First-principles data

* stannite Cu₂CdSnS₄: r2SCAN enthalpy of formation -0.5 eV atom⁻¹
* TiPdGe in P-6m2, No. 187: RPA@r2SCAN enthalpy of formation -0.7 eV atom⁻¹
* BaMgAu in P-6m2, No. 187: LDA enthalpy of formation -0.5 eV atom⁻¹
* NaSnN in P63mc: rev-vdW-DF2 enthalpy of formation -0.2 eV atom⁻¹